First-principles data

formula	space group	system	method	remark	result
CHOH adsorbed on (CH3)3CN-precovered Mo(321) with 3.0 (CH3)3CN per nm²	-	1.67 nm² surface supercell	r²SCAN+rVV10//rev-vdW-DF2	the same calculation in rev-vdW-DF2 missed its lab check on clean surfaces; the layer rearranges into a lower form than its reference; the search may have missed a lower arrangement of the layer	ΔE_form with CH4, H2O and H2 gases as the energy reference 1.21 eV
perovskite-type SrHfO3 co-doped on the Sr sublattice with 1 La and 1 Na per 8 formula units	-	lowest-energy configuration found, zero stress, space group Pm, pseudocubic axes with a ≤ b ≤ c	r²SCAN+rVV10	not checked against measurements	lattice parameter along the a axis 4.064 angstrom; lattice constant b 4.066 angstrom; c 4.066 angstrom; formula-unit volume 67.19 Å^3; mean interoctahedral B–X–B bond angle 156.0 deg; maximum lattice angle deviation from 90° 0.4 deg
non-crystalline In–Ga–Zn oxide with [In]:[Ga]:[Zn] = 10:1:1	-	O atom (bonded to 2 In and 1 Zn; 3.39 Å from the defect) at an O vacancy (charge 0; the missing O was bonded to 3 In and 1 Ga; nearest metals Ga at 1.5 Å, In at 2.2 Å, In at 2.2 Å, In at 2.8 Å and In at 3.6 Å)	DFT (r2SCAN)	not checked against measurements; a learned potential made the glass; the structure isn't a minimum in HSE06; includes a lasting rearrangement of the glass; with the core hole its sign may differ	O 1s BE shift (initial state only) vs. mean O BE of the defect-free film -0.08 eV; initial-state contribution to the O 1s binding energy shift, referenced to the same atom with no defect present 0.05 eV
otherwise clean InN(10-10) surface	-	reaction CH3* → CH2* + H* (decomposition of an adsorbed fragment; the group's H moves to a surface N atom that is three or more bonds from its site, and its C atom bonds to a surface In atom that is two bonds from its site) at two bonded surface atoms (In-CH3 and N-H), surface cell area 1.61 nm²	transition-state theory on r²SCAN+rVV10	this method missed its lab check on barriers; its electronic state is in doubt; the path was followed in a higher electronic state	log10(k/s⁻¹) at 400 °C 3.8; log10(k/s⁻¹) at 550 °C 5.4; log10(k/s⁻¹) at 700 °C 6.5
Si(100)-(2×1) with H-Si-Si-H surface dimers	-	reaction Si-H* + Cu(acac)2 → Si-Cu(acac)* + Hacac (ligand exchange on a hydrogen-ended surface), surface cell area 1.18 nm²	rev-vdW-DF2//r²SCAN+rVV10	not checked against measurements; its electronic state is in doubt	reaction energy at the most stable site found, from separated reactants to separated products 0.05 eV
conversion of adsorbed CCCHO and adsorbed oxygen into adsorbed CCCO and adsorbed OH on Rh(100)	-	-	RPBE//rev-vdW-DF2	not checked against measurements	ΔE of reaction with adsorbates at infinite separation -0.32 eV
reaction Hf(N(CH3)2)2Cp(NH)* → Hf(N(CH3)2)2CpN* + H* on Hf/N-terminated HfN(100)	-	-	RPBE//rev-vdW-DF2	this method puts whole depositions too far uphill	ΔE of reaction with adsorbates at infinite separation 0.19 eV
Ta(110) (clean surface)	-	C atom (in C2H4; bonded to 2 H and C, and to 2 Ta of the surface; one of 2 alike) of the adsorbed product of the step Et* → CH2=CH2* + H* (earlier: Et is adsorbed alone), 0.81 nm⁻² coverage	PBEsol ΔSCF on r²SCAN+rVV10 geometries	the product may have lower forms	C 1s core-level binding energy (CLBE, Fermi-level reference, aligned to one measured peak) 284.23 eV
CH4 adsorbed on the clean Ru(10-10) surface	-	molecularly adsorbed at 1.09 per nm²	r²SCAN+rVV10	this method missed its lab check	E_ads (negative for stable adsorption) -0.36 eV
gas-phase oxidative addition of CH3CH2I to MoBr4 to form Mo(C2H5)Br4I	-	-	transition-state theory with Eckart tunneling on r²SCAN-D4//ωB97X-D3(BJ) (ωB97X-V for some structures)	the same calculation in ωB97M-V missed its lab check on rates; spin-contaminated; needs a change of spin, so may be far slower; may be far slower at low pressure; a path in another spin may be far faster; backside and radical paths weren't searched	base-10 logarithm of the bimolecular rate constant in cm³ molecule⁻¹ s⁻¹ for the singlet path at 100 °C in the high-pressure limit -32.3; base-10 logarithm of the bimolecular rate constant in cm³ molecule⁻¹ s⁻¹ for the singlet path at 200 °C in the high-pressure limit -28.6; base-10 logarithm of the bimolecular rate constant in cm³ molecule⁻¹ s⁻¹ for the singlet path at 300 °C in the high-pressure limit -26.2; base-10 logarithm of the bimolecular rate constant in cm³ molecule⁻¹ s⁻¹ for the singlet path at 400 °C in the high-pressure limit -24.5
reaction Al(CH3CH(CH2)CH3)2(dmap)* → Al(CH3CH(CH2)CH3)2* + dmap* on Al/Cu-terminated θ-CuAl2(101)	-	dmap: 1-dimethylamino-2-propoxide	rev-vdW-DF2	this method missed its lab check; the surface itself rearranges; DFT didn't follow the whole path	activation barrier relative to the adsorbed reactant 1.10 eV; E_TS − E(gas-phase reactant) -0.59 eV
beta-Ga2O3	-	cadmium-on-gallium substitution, Ga site surrounded by 6 O atoms averaging 2.00 Å away, m_tot(q = 0) = 1 μB, m_tot(q = -1) = 0 μB	HISS	the host also self-traps holes; from an extrapolated curve; such barriers missed their lab check, and real ones can be far lower	hole capture barrier E_b (classical, CCD, initial charge state q = -1) 0.08 eV
amorphous gallium zinc oxide with an atomic Ga:Zn ratio of 1:5	-	Zn atom (bonded to 4 O; 3.79 Å from the defect) at an O vacancy holding one H (charge -1; as H on metal; the missing O was bonded to 4 Zn; nearest metals Zn at 1.9 Å, Zn at 2.0 Å, Zn at 2.1 Å, Zn at 2.2 Å and Zn at 3.4 Å)	HSE06 on r²SCAN geometries	such values missed their lab check; a learned potential made the glass; it may ionize in a larger cell; metals trap two of the electrons, and in HSE06 such forms are almost never as stable as charge +1	⁶⁷Zn NMR quadrupolar coupling parameter C_Q -10.8 MHz
InSb (F-43m) with Sn on 3.12% of the In sites (4.5×10²⁰ cm⁻³)	-	periodic array of neutral dopants, at the undoped r2SCAN+rVV10 lattice, no spin-orbit coupling	TASK on r²SCAN geometries	the same calculation in HSE06 missed its lab check	calculated band-gap change ΔE_g for jellium electron doping of the pure host to the same carrier concentration -0.009 eV
Al1 N1	-	carbon–zirconium complex (C_N–Zr_Al), charge -1, spin 1/2, about Cs symmetry, nucleus: Al with 4 N at 1.87 to 1.93 Å, 2.91 Å from the atom with the most spin, mean of 2 alike	hybrid DFT (HSE06)	the isotropic part lacks core polarization	²⁷Al Fermi contact coupling A_iso -2.31 MHz; ²⁷Al anisotropic hyperfine constant b (A∥ = a + 2b) 2.33 MHz
acetylacetone (enol) adsorbed on β-Si3N4(10-10) with 4.5 NH2 and 4.5 NH per nm²	-	molecularly adsorbed at 0.76 per nm²	r²SCAN+rVV10	at best metastable, as a reacted form is lower in r2SCAN+rVV10	E_def,surf 0.05 eV; adsorbate distortion energy 0.01 eV; adsorbate-surface interaction energy E_int at the adsorbed geometry -0.90 eV; nonlocal dispersion contribution to the adsorption energy -0.46 eV
a 3-atom Ni cluster on bare TiC(100)	-	lowest form found, unreacted with the surface	RPBE	the same calculation in r2SCAN+rVV10 missed its lab check	−E_form per atom of the adsorbed cluster, relative to isolated adatoms (positive = stable) 0.41 eV; single-atom removal energy, referenced to an isolated adatom on the surface 0.59 eV; E_f/atom, referenced to the bulk metal 0.90 eV; E_b = (E_slab + n E_atom − E_cluster/slab)/n 3.24 eV
(101) face of α-cristobalite (SiO2) bearing 4.9 single silanols (≡Si–OH) per square nanometre	-	reaction Sn-O-H* + SiH(NMe2)3 → Sn-O-SiH(NMe2)2* + HNMe2 (next cycle's ligand exchange; following O-H* + SnCl4 → O-SnCl3* + HCl and then O-SnCl3* + H2O → O-SnCl2(OH)* + HCl and then O-SnCl2(OH)* + H2O → O-SnCl(OH)2* + HCl and then O-SnCl(OH)2* + H2O → O-Sn(OH)3* + HCl; the grafted Sn is bonded to one O and one OH of the surface), 1.63 nm² surface cell	HSE06-D3(BJ)//r²SCAN+rVV10	the starting surface has a lower form	lowest unoccupied orbital energy of the slab on the vacuum scale after the step, once any gaseous product has left -1.30 eV
O1 Zn1	P63mc, No. 186	wurtzite-type, equal biaxial tensile strain parallel to (0001), out-of-plane lattice parameter optimized	DFT (r2SCAN)	-	strain energy E_s at biaxial strain ε = 0.8% 1.2 meV/atom; strain energy E_s at biaxial strain ε = 2% 6.7 meV/atom; strain energy E_s at biaxial strain ε = 4% 25.1 meV/atom; strain energy E_s at biaxial strain ε = 5% 37.9 meV/atom; strain energy E_s at biaxial strain ε = 5.5% 45.0 meV/atom; strain energy E_s at biaxial strain ε = 6% 52.3 meV/atom
bare monoclinic HfO2(-111)	-	surface Hf atom (bonded to 6 O, and to F of the adsorbate; 1.4 Å below the adsorbate-free surface's top heavy atom) beside intact adsorbed XeF2, coverage 0.76 per nm²	PBEsol ΔSCF on r²SCAN+rVV10 geometries	its lab check passed, but had no case like this; its calibration, in a metal, may not carry over; at best metastable, as a reacted form is lower; less sure for a transition metal in a compound	Hf 4f7/2 binding energy (referenced to the vacuum level of the adsorbate-free surface, calibrated to one measured line) 21.41 eV
ordered Hf0.5Zr0.5O2	Pc, No. 7	lanthanum–tantalum complex (La_Zr–Ta_Hf), ordered phase of the alloy, minimum-energy defect configuration at each q	hybrid DFT (HSE06)	not checked against measurements	relaxation volume (charge state -1, electron reservoir at the VBM) 12.1 Å^3; relaxation volume for q = -1, E_F at the CBM 10.4 Å^3
IrO2	P42/mnm	Os on Ir's site, rich limits set by the pure elements or spontaneous vacancies, ignoring other compounds	DFT (r2SCAN)	not checked against measurements	defect formation energy of dissolved Os, Ir-rich chemical potentials, bulk Os reference -0.54 eV; defect formation energy of dissolved Os, O-rich chemical potentials, bulk Os reference -3.40 eV
H-terminated GaN(000-1)	-	reaction InCH3(g) + H* → InH(CH3)* (insertion in a surface bond) at a surface N atom, 3/4 ML H, 1.05 nm² supercell	transition-state theory on HSE06-D3(BJ)//r²SCAN+rVV10	not checked against measurements	log rate (base 10, s⁻¹ per free site) with the gas at 1 Torr as the initial state, at 700 °C 0.9; log rate (base 10, s⁻¹ per free site) with the gas at 1 Torr as the initial state, at 900 °C 1.2; log rate (base 10, s⁻¹ per free site) with the gas at 1 Torr as the initial state, at 1100 °C 1.5; log10 of the rate coefficient in s⁻¹ for crossing the barrier out of the adsorbed state at 700 °C 5.1; log10 of the rate coefficient in s⁻¹ for crossing the barrier out of the adsorbed state at 900 °C 6.5; log10 of the rate coefficient in s⁻¹ for crossing the barrier out of the adsorbed state at 1100 °C 7.5
gas-phase oxidative addition of CH3CH2I to CuI to form Cu(C2H5)I2	-	-	transition-state theory with Eckart tunneling on ωB97M-V//ωB97X-D3(BJ)	this method missed its lab check on rates; needs a change of spin, so may be far slower; may be far slower at low pressure; a path in another spin may be far faster; backside and radical paths weren't searched	log10 reaction probability per collision (100 °C, triplet channel, high-pressure limit) -32.8; log10 reaction probability per collision (200 °C, triplet channel, high-pressure limit) -26.6; log10 reaction probability per collision (300 °C, triplet channel, high-pressure limit) -22.6; log10 reaction probability per collision (400 °C, triplet channel, high-pressure limit) -19.8